Computed values

We ran HSE06 on near-interfacial Si-site C in the SiO$_{2}$/4H-SiC(11$\bar{2}$0) system (site with 1 C and 3 O neighbors in amorphous SiO$_{2}$, 0.6 Å away from interface 2) (remark: one site in one model; involves a charge that breaks a bond of the interface's own; its depth differs with its charge; this method missed its lab check) and found that its -1/-2 CTL referenced to the 4H-SiC VBM is 2.81 eV, its thermodynamic charge-transition level ε(-1/-2) below the conduction-band minimum of 4H-SiC is 0.33 eV, its (-1/-2) charge transition level above the VBM of amorphous SiO$_{2}$ is 4.93 eV and its E$_{C}$ − E$_{t}$ (-1/-2, a-SiO$_{2}$) is 2.54 eV.